DFT results

We ran the study of adsorption in HSE06+D4 (starting from r²SCAN's structures) on the (111) L12 YPd3 surface and found that its adsorption energy of O by HSE06+D4 is 0.60 eV.